{"formula": "bare cubic TaN(100), distorted", "case": "Ge atom (in Cl2Ge; bonded to 2 Cl, and to Ta of the surface) of reacted GeCl4 (split into Cl2Ge (on Ta) and 2 × Cl (on Ta)), coverage 0.65 per nm²", "xc": "r2SCAN ΔSCF on r2SCAN+rVV10 geometries", "remark": "not checked against measurements; the thin slab distorts; the surface is metastable, as it has a lower form; the slab is probably too thin, so it may be 0.4 eV off; a 3p hole stands in for the 3d one; other products may be lower", "Ge 3d5/2 BE shift from Ge with 4 bonded Cl neighbors in GeCl4 vapor (WF of the adsorbate-free surface added) [eV]": -6.64, "initial-state Ge 3d5/2 binding energy shift (vs. Ge bound to 4 Cl in gaseous GeCl4, work function of the adsorbate-free surface added) [eV]": -3.85, "final-state (FS) term of the Ge 3d5/2 CLS (ref. Ge bound to 4 Cl in GeCl4 gas, adsorbate-free surface WF added) [eV]": -2.79}